LaAuSn (P6<sub>3</sub>mc), (11-20) slab, 4.8 Å film; r²SCAN (remark: doubtful: the gap is so narrow that the bands may be crossed or inverted); computed smallest direct gap: 0.135 eV
Ga<sub>2</sub>GeSe (I-42d), (110) slab, 10.1 Å film; HSE; computed smallest direct gap: 1.413 eV
MnAlSi (I4mm); HSE; computed smallest direct gap: 2.334 eV
Bi<sub>5</sub>SbS<sub>2</sub>Te<sub>7</sub> (Cm); HISS; computed smallest direct gap: 1.107 eV; hole mass (harmonic mean over directions): 0.275 m_e
In3AlAs4 (P3m1), (11-20) surface, 6.3 Å film; HISS; computed smallest direct gap: 1.834 eV
ZnAs<sub>2</sub> (zinc diarsenide) (P4<sub>3</sub>2<sub>1</sub>2); HISS; computed smallest direct gap: 2.082 eV; vs measured: ZnAs2 (P21/c): band gap 0.92 eV
SrO4Cl2 (Ccce), sheet, 2 layers; HSEsol; computed smallest direct gap: 4.516 eV
Pb5CdS6 (C2/m), (010) surface, 18.5 Å film; HSE; computed smallest direct gap: 1.218 eV
InAl3PAs3 (R3m); HISS; computed smallest direct gap: 2.827 eV
UBi<sub>2</sub>O<sub>6</sub> (P-3m1); HISS; computed smallest direct gap: 4.042 eV
ordered Si<sub>0.5</sub>Ge<sub>0.5</sub> (Pnnm), (001) slab, 7.9 Å film, hydrogen-capped; DFT-LDA; computed smallest direct gap: 1.226 eV
Y<sub>2</sub>PbTe<sub>4</sub> (C2/m); HSE; computed smallest direct gap: 1.588 eV
cubic aluminium arsenide, (110) slab, 6.0 Å film; PBE0@PBE; computed smallest direct gap: 1.909 eV; vs measured: bulk AlAs (cubic, F-43m): smallest direct gap 2.95 eV
Cs<sub>2</sub>MgCl<sub>4</sub> (I4/mmm), (100) slab, 7.6 Å film; MVS; computed smallest direct gap: 5.641 eV
CaH<sub>2</sub>PbO<sub>2</sub>Br<sub>2</sub> (Cm); r²SCAN; computed smallest direct gap: 3.784 eV
Sn<sub>3</sub>S<sub>4</sub>Se<sub>2</sub> (R3), isolated sheet, 3 layers; LAK; computed smallest direct gap: 1.708 eV
CdHgTe2 (P21/c); rVV10; computed smallest direct gap: 0.521 eV
Ag<sub>2</sub>SnTe<sub>3</sub> (Cmc2<sub>1</sub>), (100) slab, 20.2 Å film; HSE; computed smallest direct gap: 0.965 eV
MgCd<sub>2</sub>Zn<sub>3</sub>S<sub>6</sub> (P31m), (10-10) slab, 11.7 Å film; MGGAC; computed smallest direct gap: 3.299 eV
RbAu<sub>2</sub>PSe<sub>4</sub> (I222), (010) slab, 4.0 Å film; HSE; computed smallest direct gap: 3.020 eV
Cd3Zn2S5 (C2), (100) surface, 17.9 Å film; HSE; computed smallest direct gap: 2.031 eV
BaTiO<sub>3</sub> (barium titanium oxide) (C2/c); HSE; computed smallest direct gap: 5.900 eV; vs measured: BaTiO3 (P4mm): smallest direct gap 3.05 eV (298 K, optical absorption)
Cd<sub>2</sub>Hg<sub>2</sub>STe<sub>3</sub> (Cm), (010) slab, 6.7 Å film; HISS; computed smallest direct gap: 2.016 eV
SrAg<sub>2</sub>Te<sub>2</sub> (P-3m1), (10-11) slab, 3.5 Å film; HISS; computed smallest direct gap: 2.094 eV